Compound; System; Method; Remark; Transition level above valence band of 4H-SiC (+1/0) [eV]
interstitial carbon near the 4H-SiC(11-20)/SiO2 interface; 0.9 Å into the amorphous SiO2 from interface 1, bonded to 1 C + 1 O at charge +2, bonded to 1 O at charge -2; HISS; "one site in one model; a metastable level in HSE06; includes a wider rearrangement of the stack; the defect moves or rebonds away from this site; the same calculation in HSE06 missed its lab check"; 0.04